Task: estimate the HSE06 on r2SCAN geometries result for Ni_i at the Ga core of the Lomer edge dislocation in GaP (space group F-43m) (Burgers vector 1/2⟨110⟩, line along ⟨110⟩, glide plane (001), core structure: 5/7 ring, one defect per 15.4 Å of line) (remark: the same calculation in r2SCAN missed its lab check in Si; includes the potential of a charged line, which depends on the cell; the crystal between the cell's cores is strongly sheared).
Answer: defect–dislocation interaction energy at EF = Eg/2 above the VBM, attraction counted as positive, charge +1 at the core and 0 in bulk 0.69 eV and segregation energy to the dislocation for charge state +1, sign chosen so that positive means attraction 1.11 eV

Task: estimate the r²SCAN result for interstitial Mn at the full screw dislocation core in Si (space group Fd-3m) (Burgers vector 1/2⟨110⟩, line along ⟨110⟩, core structure: glide set, reconstructed with a double period, one defect per 15.4 Å of line) (remark: this method missed its lab check; the clean core has a lower form, which was corrected for).
Answer: segregation energy to the dislocation for charge state +1, sign chosen so that positive means attraction 0.77 eV and segregation energy to the dislocation for charge state 0, sign chosen so that positive means attraction 0.74 eV

Task: estimate the HSE06 on r2SCAN geometries result for indium on the aluminum site at the undissociated basal-plane screw dislocation in AlN (space group P63mc) (Burgers vector 1/3⟨11-20⟩, line along ⟨11-20⟩, core structure: shuffle set, in the middle of a six-membered ring, one defect per 12.4 Å of line) (remark: the same calculation in r2SCAN missed its lab check in Si).
Answer: segregation energy to the dislocation with EF at VBM + 0.27 eV, sign chosen so that positive means attraction 1.07 eV and segregation energy to the dislocation with EF at VBM + 5.28 eV, sign chosen so that positive means attraction 2.20 eV

Task: estimate the r²SCAN result for As-site Sb in the core of the 90° As-core Shockley partial in GaAs (space group F-43m) (Burgers vector 1/6⟨112⟩, line along ⟨110⟩, glide plane (111), core structure: glide set, with the double-period reconstruction, one defect per 16.0 Å of line) (remark: this method missed its lab check in Si).
Answer: segregation energy to the dislocation with EF at VBM + 0.2 eV, sign chosen so that positive means attraction 0.35 eV and segregation energy to the dislocation with EF at VBM + 0.82 eV, sign chosen so that positive means attraction 0.72 eV

Q: What does r²SCAN give for O substituting for Sb at the Ga core of a 90° Shockley partial in GaSb (space group F-43m) (Burgers vector 1/6⟨112⟩, line along ⟨110⟩, glide plane (111), core structure: glide set, with the double-period reconstruction, one defect per 17.3 Å of line) (remark: this method missed its lab check in Si)?
A: The segregation energy to the dislocation for charge state 0, sign chosen so that positive means attraction is 1.15 eV.

Task: estimate the RPBE on PBEsol geometries result for Co solute substituting for Ta at the 71° mixed dislocation with Burgers vector 1/2⟨111⟩ in Ta (space group Im-3m) (b = 1/2⟨111⟩, line direction ⟨111⟩, slip plane (110), defect spacing of 8.5 Å along the line) (remark: the same calculation in r2SCAN missed its lab check).
Answer: binding energy to the dislocation (positive = attractive) 0.95 eV

Task: estimate the r²SCAN result for substitutional In on the Si site at the C core of the vacancy Frank partial in SiC (space group P63mc) (4H polytype, b = 1/4[0001], line direction ⟨11-20⟩, fault plane (0001), lowest-energy core found, one defect every 12.3 Å along the line) (remark: this method missed its lab check in Si).
Answer: segregation energy to the dislocation for charge state -1, sign chosen so that positive means attraction 1.78 eV, segregation energy to the dislocation for charge state +1, sign chosen so that positive means attraction 3.73 eV and segregation energy to the dislocation for charge state 0, sign chosen so that positive means attraction 2.81 eV

Task: estimate the dielectric-dependent r2SCAN hybrid on r2SCAN geometries result for Li_Ga at an (a+c)-type threading mixed dislocation in GaN (space group P63mc) (b = (1/3)⟨11-23⟩, u = [0001], gliding on (1-100), lowest-energy core of those found, linear defect density 1/(10.4 Å)) (remark: the same calculation in r2SCAN missed its lab check in Si; may not be converged with the cell's size).
Answer: defect–dislocation interaction energy at EF = Eg/2 above the VBM, attraction counted as positive, charge 0 at the core and -2 in bulk 2.70 eV